DFT results

hexagonal MgMn<sub>6</sub>Sn<sub>3</sub>Ge<sub>3</sub> [No. 187] / DFT (LDA) (remark: doubtful: it includes the strain energy of another functional's geometry) / enthalpy of mixing ΔH<sub>mix</sub> from the P6/mmm end members MgMn<sub>6</sub>Sn<sub>6</sub> and MgMn<sub>6</sub>Ge<sub>6</sub>: 29.79 meV per atom